First-principles data

Q: What does r2SCAN+rVV10 give for a surface Mo atom (bonded to O and 10 Mo, and to C and Zn of the adsorbate; 1.0 Å below the adsorbate-free surface's top heavy atom) beside intact adsorbed ZnEt2 on half-monolayer (2×1) phase of O in triply coordinated sites on Mo(110) (adsorbate coverage of 0.89 per nm²) (remark: at best metastable, as a reacted form is lower)?
A: The interatomic distance between bonded Mo and O atoms is 2.09 Å, the lower end of the Mo–Mo bond-length range is 2.61 Å, the longest Mo–Mo bond length is 3.33 Å, the Mo–C bond length to the adsorbate is 2.56 Å and the Mo–Zn bond length to the adsorbate is 2.83 Å.

Task: estimate the r2SCAN+rVV10 result for a Mo atom (bonded to O and 4 Cl, and to O of the surface) of intact adsorbed MoOCl4 on hydroxylated (-111) surface of monoclinic HfO2 with 2.3 terminal and 2.3 bridging OH groups per nm² (adsorbate coverage of 0.76 per nm²) (remark: partly dissociated, with a bond stretched by over 18%; a bond of the surface opens).
Answer: interatomic distance between bonded Mo and O atoms 1.67 Å, shortest Mo–Cl bond length 2.30 Å, largest bond length d(Mo–Cl) 2.77 Å, r(Mo_ads–O_surf) 1.84 Å and vertical offset Δz from the highest non-H atom of the pre-adsorption surface 1.2 Å

Q: What does r2SCAN+rVV10 give for a Mo atom (in Cl2MoO; bonded to O and 2 Cl, and to 2 W of the surface) of the adsorbed product of the step MoO2Cl2 → MoOCl2* + O* on pristine W(110) (adsorbate coverage of 0.88 per nm²) (remark: the product may have lower forms)?
A: The interatomic distance between bonded Mo and O atoms is 1.92 Å, the shortest Mo–Cl bond length is 2.52 Å, the largest bond length d(Mo–Cl) is 2.69 Å, the shortest adsorbate–surface Mo–W distance is 2.45 Å, the longest Mo–W bond length to the surface is 2.50 Å and the vertical offset Δz from the highest non-H atom of the pre-adsorption surface is 2.0 Å.

Task: estimate the r2SCAN+rVV10 result for a Mo atom (in Cl2HMoOS; bonded to O, 2 Cl and S, and to O of the surface) of the adsorbed product of the step O-MoOCl3* + H2S → O-MoOCl2(SH)* + HCl (earlier: MoOCl4 binds at O-H and loses Cl as HCl) on hydroxylated α-cristobalite SiO2(101) (single silanols, 4.9 OH/nm²) (adsorbate coverage of 0.61 per nm²) (remark: the product may have lower forms).
Answer: interatomic distance between bonded Mo and O atoms 1.66 Å, shortest Mo–Cl bond length 2.31 Å, largest bond length d(Mo–Cl) 2.34 Å, interatomic distance between bonded Mo and S atoms 2.40 Å, r(Mo_ads–O_surf) 1.84 Å and vertical offset Δz from the highest non-H atom of the pre-adsorption surface 1.8 Å